DFT results

When a Nb-on-W substitution (Nb_W) in Sr₃W₂O₉ in C2/c is calculated with r2SCAN with HSE06 band edges (remark: further charges may be stable), the ZPL (e⁻ capture at q = 0) is 3.32 eV, the lattice reorganization energy λ (e⁻ capture, initial q = 0) is 1.43 eV, the average phonon energy for electron capture in charge state 0 is 55 meV, the lower bound on the HR factor for electron capture at charge 0 is 26.1, the classical barrier for electron capture by multiphonon emission at a center of charge 0 is 0.63 eV and the emission maximum assuming radiative electron capture by a center of charge 0 is 1.89 eV. When the (001) LaYSe₃ surface in Pnma (Y termination above Se, from the bulk band edges) is calculated with HSE06 hybrid DFT, the E_vac − E_VBM is 5.03 eV. We ran r2SCAN+rVV10 on the (01-18) rhombohedral antimony telluride surface (Te termination above Sb) and found that its outward relaxation of surface Te atoms relative to the slab center is -0.09 Å. We ran HSE06 hybrid DFT on C migration by the vacancy mechanism in Si (diamond-cubic, on Si's site, paired with a vacancy of Si, charge -1, unpaired electrons: 1) (remark: this method missed its lab check) and found that its E_mig for diffusion in three dimensions is 2.78 eV. We ran r2SCAN with HSE06 band edges on a Mg antisite on the Ag site (Mg_Ag) in alpha-magnesium silver antimonide (site 4a at 0 0 0.25, in the growth that favours it most) (remark: further charges may be stable) and found that its E_form (E_F at midgap) is 0.41 eV. When a random substitutional alloy of Ge₀.₈₇₅Cd₀.₁₂₅Se in Pnma is calculated with HSE06 hybrid DFT (remark: The cell didn't keep the structure that is given, since its atoms moved up to 1.0 Å from their sites, the atoms of one kind of site moved 0.71 Å together and it was strained by 10%, so its values are those of a distorted form), the band gap from the valence band maximum to the conduction band edge near k = (0, 0.38, 0) is 1.71 eV. We ran r2SCAN with HSE06 band edges on a N-on-O substitution (N_O) in Ba₃Sc₄O₉ in R-3m (site 18h at 0.16 0.84 0.78, in the growth that favours it most) and found that its E_form (E_F at midgap) is 1.58 eV. When the (114) EuBi₂O₄Br surface in P4/mmm (BiO₂ termination above EuBr, from the bulk band edges) is calculated with HSE06 hybrid DFT, the E_vac − E_CBM is 3.83 eV. When S migration by the vacancy mechanism in InGaAs2 in P-4m2 (ordered zinc-blende, on As's site, paired with a vacancy of As, charge +2) is calculated with r2SCAN meta-GGA (remark: The search reached its limit of time before it had tried every likely hop, so a lower path is likelier than usual; The guest and the vacancy have formal charges of one sign, so they may repel, and be kept together only by the definition), the migration energy along [0 1 0] is 2.32 eV, the highest solute-jump saddle-point energy E_sp is 2.31 eV, the upper limit on E_mig for (0 0 1) in-plane diffusion is 2.43 eV and the upper bound on the 3D migration barrier is 2.54 eV. When a random substitutional alloy of CuIn₀.₅Sc₀.₅O₂ in R-3m is calculated with r2SCAN meta-GGA, the average volume per atom is 13.2 A^3/atom. We ran r2SCAN+rVV10 on the (100) surface of TlBi2Cl7 in P-1 (ending in Cl over Tl and Cl) and found that its outward relaxation of surface Cl atoms relative to the slab center is 0.07 Å. When a Nd vacancy defect (Vac_Nd) in BaNdGaO₄ in P2₁2₁2₁ is calculated with r2SCAN with HSE06 band edges, the number of unpaired spins in the +3 charge state (4f electrons not counted) is 0.00, the number of unpaired spins in the +2 charge state (4f electrons not counted) is 1, the number of unpaired spins in the +1 charge state (4f electrons not counted) is 0.00, the number of unpaired spins in the 0 charge state (4f electrons not counted) is 1, the number of unpaired spins in the -1 charge state (4f electrons not counted) is 0.00 and the number of unpaired spins in the -2 charge state (4f electrons not counted) is 1. When a Ni-on-Au substitution (Ni_Au) in Au₂O(SeO₃)₂ in Pba2 is calculated with HSE06 hybrid DFT, the donor level (+/0) above E_v is 0.36 eV, the donor level (+/0) below E_c is 2.63 eV, the acceptor level (0/-) above E_v is 1.87 eV and the acceptor level (0/-) below E_c is 1.12 eV. When the (001) barium uranate surface in Pbcm (a half layer of BaO termination above O) is calculated with r2SCAN meta-GGA, the isotropic surface stress f (tensile positive) is -0.2 N/m. We ran r2SCAN meta-GGA on the (100) perovskite YRuO₃ surface (2 O termination above Y) and found that its outward relaxation of surface O atoms relative to the slab center is -0.14 Å. When a H interstitial (Hᵢ) in barium sulfate in Pnma is calculated with HSE06 hybrid DFT, the transition level (+/-) above E_v is 4.34 eV and the transition level (+/-) below E_c is 3.77 eV. We ran r2SCAN+rVV10 with HSE06 band edges on Br on S's site in AgBiP2S6 in P-1 (site 2i at 0.18 0.82 0.08) and found that its transition level (+/-) above E_v is 1.56 eV and its transition level (+/-) below E_c is 0.35 eV. When H migration by the interstitial mechanism in SiGe (ordered zinc-blende, charge -1) is calculated with HSE06 hybrid DFT, the E_mig for diffusion in three dimensions is 0.89 eV. We ran r2SCAN+rVV10 on the (110) AgMg₂AlSe₄ surface in I-42m (Se termination above 2 Mg, from the bulk band edges) and found that its E_vac − E_VBM is 6.14 eV. We ran HSE06 hybrid DFT on the (0001) surface of Mg3BiSb in P3m1 (ending in half a plane of Mg over Sb, from the bulk band edges) and found that its E_vac − E_CBM is 3.34 eV. When the (100) NbCoIrZn surface in F-43m (CoIr termination above NbZn and, on the other side, NbZn termination above CoIr) is calculated with r2SCAN meta-GGA, the avg. surface energy γ_s is 2.81 J/m² and the half the trace of the mean surface stress tensor (tensile positive) is 3.4 N/m. We ran HSE06 hybrid DFT on a P-on-Si substitution neighboring a H interstitial (P_Si–Hᵢ) in beta-silicon nitride in P6₃/m (remark: some electrons of P_Si–H_i(-4) may be the host's own; P_Si–H_i(-4) may not be converged) and found that its metastable transition level (3-/4-) above E_v is 4.86 eV and its metastable transition level (3-/4-) below E_c is 0.92 eV. When the (001) RuSi₂ surface in Cmce (a half layer of Si termination above 2 Ru, from the bulk band edges) is calculated with HSE06 hybrid DFT, the E_vac − E_VBM is 4.41 eV. When an I vacancy defect (Vac_I) in Na₂B₁₂I₁₂ in P-1 (site 2i at 0.33 0.49 0.24) is calculated with r2SCAN+rVV10 with HSE06 band edges, the no. of unpaired e⁻ (charge +1) is 0.00, the no. of unpaired e⁻ (charge 0) is 1 and the no. of unpaired e⁻ (charge -1) is 0.00.